Computed values

## monoclinic InTaOBr₄ (C2, No. 5)
rVV10 results
V/N: 27.2 Å³ per atom

## Ba2SrAu3O6 (C2/m)
r2SCAN+D3(BJ)-ATM results
V/N: 21.8 Å³ per atom

## monoclinic Sn₄SeSTe₂ (Pm, No. 6)
optB88-vdW results
V/N: 31.4 Å³ per atom

## Rh3Co4 (R-3m)
PET-OMat-S (machine-learned potential) results
V/N: 12.5 Å³ per atom